{"formula": "aqueous cleavage of the Si-N bond of Si(OH)3-N(SiH3)2 (a cluster model of silicon nitride) by water (helped by NH4⁺)", "case": "3 extra explicit H2O, [etchant] = 1 M, associative pathway", "xc": "ωB97M-V/SMD//B3LYP-D4", "remark": "this method missed its lab check; in ωB97M-V/SMD it lies below a neighboring minimum, so is no barrier from that side", "ΔG‡ of TS2 (Si–N scission with 2 H transfers, 25 °C) measured from the separated reactants [kJ/mol]": 85.5}
{"formula": "interstitial H in amorphous Ga-Zn oxide (Ga:Zn = 2:1)", "case": "168-atom sample no. 3", "xc": "HSE06 (relaxed in HSE06)", "remark": "a learned potential made the glass; not checked against measurements; the RPA puts such levels lower in energy", "Ec − E(+1/-1) between the ground-state sites of the two charge states (q = -1: hydride only) [eV]": -0.34, "(+1/-1) charge transition level below the conduction band minimum, between the most stable site of each charge state [eV]": -0.19}